Within HSE06 hybrid DFT, ordered Cs1.5Rb0.5Te in P-4m2 (at the lattice parameters of Cs3RbSe2) is found to have a calculated E_gap of 2.8 eV.
Zn2Ag2TeO6 in C2/m was studied in TPSSh, where its calculated E_gap equals 1.5 eV.
Within PBEsol0, Bi2AsS2 in C2/m is found to have a calculated E_gap of 1.3 eV.
Ag2InGaTeSe3 in P1 was studied in r2SCAN meta-GGA, where its calculated E_gap equals 0.6 eV.
Within DD-r2SCANH, Al6PAs5 in C222 ((001) plane strained biaxially by +1.5%) is found to have a calculated E_gap of 2.1 eV.
Within mBJ+SOC, PbMg2GeAs4 in I-4 is found to have a calculated E_gap of 0.9 eV.
Within HSE06 hybrid DFT, Cd3HgSb4As4 in R3m (+1.5% biaxial strain in the (0001) plane) is found to have a calculated E_gap of 0.0 eV.
HgSr2Ge in I4/mmm was studied in WC, where its calculated E_gap equals 0.0 eV.
CoMnSrP2 in I-4m2 was studied in HSE06 hybrid DFT, where its calculated E_gap equals 0.0 eV.
Within DFT-LDA, AlGa3As2Sb2 in Pmm2 ((100) plane strained biaxially by +1.6%) is found to have a calculated E_gap of 0.0 eV.
Cd2PbS2Te in I-4m2 (on the lattice of Cd2HgS2Te) was studied in HSE06 hybrid DFT, where its calculated E_gap equals 1.5 eV.
CoSc4 in I4/m ((100) plane strained biaxially by +1%) was studied in MS0, where its calculated E_gap equals 0.0 eV.